* Ta diffusion in bulk fcc Cu: RPBE (remark: the same calculation in r2SCAN missed its lab check) Ta_Cu–V_Cu pair migration barrier 0.79 eV